DFT results

formula, space group, case, functional, remark, surface formation energy [J m-2]
ZrTa2Al4(101) slab, "I4/mmm, tetragonal", 4.2 Å thick, HSE06, doubtful: it includes the strain energy of another functional's geometry, 2.02